Formula & Space group & System & Functional & IP [eV] \\
\hline
RaAs$_{2}$O$_{6}$ & P-31m, trigonal & (10-11) facet, 10.4 Å thick film & HISS+SOC & 8.44 \\